Computed values

LAK on r²SCAN geometries run on F-43m phase of SiGe with V-for-Si substitution at 6.25% of the Si positions (doping level 1.5×10²¹ cm⁻³), ordered-alloy model without spin-orbit coupling, periodic arrangement of neutral dopant atoms, undoped bulk r2SCAN cell dimensions (remark: not checked against measurements) finished: majority-spin V d level center in the VB relative to the VBM = -0.70 eV, bottom of the majority-spin V d level in the valence band (above the valence band edge) = -1.71 eV, highest energy of the majority-spin V d-derived level in the valence band, above the VBM = -0.27 eV, V d level filling (majority spin, valence band) = 100 %, share on V of the majority-spin V d level in the valence band = 54 %